Calculations on TaSSe (R3m) with r2SCAN+rVV10 (remark: doubtful: it includes the strain energy of another functional's geometry) yield an enthalpy of formation of -1.09 eV atom⁻¹.
Calculations on Br substituting for S in Cu2ZnGeS2Te2 (C2) (1 in 8) with r2SCAN+D3(BJ) yield a total spin moment per cell of 0.993 μ_B and a highest spin moment of any atom of 0.153 μ_B.
With MS1, we obtain for Nb on the Si site in Zr$_2$Si (I4/mcm) (substituted fraction x = 1/8) a density of states within about 0.4 eV of the Fermi energy of 0.713 states/eV per atom.
With HSE06, we obtain for the TiCoSi$_4$ (11$\bar{2}$0) surface (R$\bar{3}$m) (9.0 Å thick) (remark: doubtful: it includes the strain energy of another functional's geometry) a specific surface energy of 1.93 J/m^2.
Calculations on the CaMgYZn (110) surface (P4mm) (7.6 Å thick) with r2SCAN+SOC yield a theoretical band-gap energy of 0.00 eV.
With PBEsol, we obtain for a neutral N vacancy (site 1 of 7) in GaAl7N7As (Pm) (32-atom cell, from the pure elements) a ΔE$_f$ of 5.14 eV.
With mBEEF, we obtain for a neutral O monovacancy in hexagonal LaH$_3$O$_3$ (28-atom supercell, elemental reference states) (remark: doubtful: it includes the strain energy of another functional's geometry) a ΔE$_f$ of 4.07 eV.
Calculations on vanadium on the Ge site in half-Heusler TiPtGe (F$\bar{4}$3m) (V doping level: 12.5%) with PBEsol yield a total spin moment per cell of 1 μ_B and a highest spin moment of any atom of 0.974 μ_B.
With HSE12, we obtain for spinel Lu$_2$FeS$_4$ a highest spin moment of any atom of 3.556 μ_B.
Calculations on Cs$_4$Na$_4$Tl$_4$BiSb$_3$ (R3m) with PET-MAD-S 1.6 (machine-learned potential) yield a compression modulus of 14 GPa.
Calculations on a neutral Se monovacancy in CoSeBr (Pmmn) (periodic cell with 24 atoms) with HSE06 yield a total spin moment per cell of 6 μ_B and a highest spin moment of any atom of 2.394 μ_B.
With PET-OMat-S (machine-learned potential), we obtain for Lu$_2$Cr$_2$CSi$_2$ (Fmmm) a V/N of 15.5 Å^3/atom.
Calculations on vanadium on the Sn site in pyrochlore Gd$_2$Sn$_2$O$_7$ (substituted fraction x = 1/8) with DD-RSH-CAM yield a theoretical E$_{LUMO}$ − E$_{HOMO}$ of 5.492 eV, a total spin moment per cell of 57 μ_B and a highest spin moment of any atom of 6.980 μ_B.
Calculations on a neutral C interstitial in Ti4SbN2S (P-6m2) (32-atom cell, from the pure elements) with r2SCAN yield a ΔE$_f$ of 3.46 eV.
Calculations on Cs$_2$MgSi (Cmcm) with HSE06 yield a theoretical band-gap energy of 0.71 eV.
With r2SCAN, we obtain for Cs$_2$PdH$_4$ (I4/mmm) a theoretical band-gap energy of 2.79 eV.
With PBEsol, we obtain for tetragonal Ag$_2$CdI$_4$ (I$\bar{4}$2m) an electron effective mass of 0.22 m_0.
Calculations on the (10-10) surface of La6In2Al (P-62m) (21.9 Å film) with LDA yield a density of states within about 0.2 eV of the Fermi energy of 1.473 states/eV per atom.
With SevenNet-0 (machine-learned potential), we obtain for Rb₂PdI₆ (#87) (remark: doubtful) a stiffness matrix element C44 of 2.47 GPa, a Poisson's ratio (Voigt–Reuss–Hill average) of 0.395, a v$_L$ (polycrystal) of 1.618 km/s, a polycrystalline transverse sound velocity of 0.675 km/s and a Θ$_D$ (elastic) of 65.53 K.
With HSE06, we obtain for Mn on the Fe site in FePt$_3$ (P4/mmm) (substituted fraction x = 1/8) (remark: doubtful) a ΔE$_{sub}$ of -0.56 eV.
With HSE06, we obtain for Pb substituting for Ag in SrAg2GaGe (I4mm) (1 in 10) (remark: doubtful: it includes the strain energy of another functional's geometry) a ΔE$_{sub}$ of 0.03 eV.
Calculations on ordered Mg$_{0.5}$Zn$_{0.5}$InSiN$_3$ (P1) with PBEsol yield an avg. distance from Mg to its 4 NNs of 2.083 angstrom.
With BEEF-vdW, we obtain for CaAuInGa (C2/m) (remark: doubtful: it includes the strain energy of another functional's geometry) an enthalpy of formation of -0.48 eV atom⁻¹.
Calculations on Sc$_9$ZrAl$_2$ (P4/mmm) with rSCAN yield a density of states within about 0.4 eV of the Fermi energy of 1.250 states/eV per atom.